MS2 run on Mn3ZnSeTe3 (P3m1) finished: net magnetic moment = 1.87 μB/atom
DFT-PBEsol run on orthorhombic Hf2TiVO8 (Pmm2, #25), at a pressure of 4.5 GPa finished: net magnetic moment = 0.07 μB/atom
DFT (r2SCAN) run on triclinic Cd2CoC10N4O8H14Cl4 (P-1, #2) finished: net magnetic moment = 0.07 μB/atom
LDA (VWN) run on half-Heusler TbPtSb finished: net magnetic moment = 1.99 μB/atom
DFT (r2SCAN) run on triclinic C14H20MnN2S10 (P-1, #2) finished: net magnetic moment = 0.11 μB/atom
rev-vdW-DF2 run on rhombohedral Fe2BiNbO6 (R3, #146) finished: net magnetic moment = 0.80 μB/atom
MS-B86bl run on D03 Fe3Al, uniaxial strain ∥ [110]: +0.75% (remark: doubtful: the cells may differ in a second way, such as a distortion that only some of them made, so their differences needn't come from the stated change) finished: net magnetic moment = 1.69 μB/atom; vs measured: unstrained Fe3Al (Fm-3m): saturation moment per atom = 1.3 μB
hybrid DFT (HSE06) run on Ti4Nb4W4CoCu3 (P-43m) finished: net magnetic moment = 0.11 μB/atom
r2SCANh run on trigonal CuCoRhF6 (P312, #149) finished: net magnetic moment = 0.33 μB/atom
DFT-PBEsol run on trigonal Ta2W3Co4 (P-3m1, #164) finished: net magnetic moment = 0.76 μB/atom
PBEsol+SOC run on SrFe2Se6 (P-31m), at 1.5 GPa (remark: doubtful: the cells may differ in a second way, such as a distortion that only some of them made, so their differences needn't come from the stated change) finished: net magnetic moment = 0.18 μB/atom
DFT (r2SCAN) run on orthorhombic La3LuCo4Sn2 (Amm2, #38) (remark: doubtful: it relaxed to a cell whose proportions differ from the given one's by over 8%) finished: net magnetic moment = 0.38 μB/atom
r2SCAN+rVV10 run on NiTa2F12 (P-1) finished: net magnetic moment = 0.13 μB/atom
LDA+SOC run on trigonal Fe2Sn (P-3m1, #164) finished: net magnetic moment = 1.51 μB/atom
DFT-PBEsol run on tetragonal Co2PtPd (P4/mmm, #123), uniaxial strain ∥ [001]: -0.5% finished: net magnetic moment = 1.10 μB/atom
PBEsol+SOC run on orthorhombic Mn2C (Pnnm, #58), uniaxial strain ∥ [010]: +1.6% finished: net magnetic moment = 1.05 μB/atom
BEEF-vdW run on tetragonal HfCoPdIn (P4/nmm, #129) (remark: doubtful) finished: net magnetic moment = 0.18 μB/atom
DFT-PBEsol run on tetragonal CoNiAgAl3 (P4mm, #99) finished: net magnetic moment = 0.07 μB/atom
revTPSS run on Mg5MnS6 (C2/m) finished: net magnetic moment = 0.42 μB/atom
PBE0 run on rhombohedral CaMn3SiGe3O12 (R-3, #148), with the lattice vectors of CaCu3SiGe3O12 finished: net magnetic moment = 0.75 μB/atom
mBEEF run on Fe4As5O13 (P-1) (remark: not the ground state) finished: net magnetic moment = 0.86 μB/atom
DFT-PBEsol run on Fe3Ge2 (R-3m), spins 120° order finished: net magnetic moment = 0.00 μB/atom; vs measured: Fe1.5Ge (alloy, Ni2In type, P63/mmc): saturation moment per atom = 0.84 μB
HSE12 run on tetragonal UOsGa5 (P4/mmm, #123), (100) plane strained biaxially by +3% finished: net magnetic moment = 0.00 μB/atom
DFT (r2SCAN) run on HgCoC4N4Se4 (I-4), +0.8% biaxial strain in the (001) plane (remark: doubtful: it relaxed to a cell whose proportions differ from the given one's by over 8%) finished: net magnetic moment = 0.21 μB/atom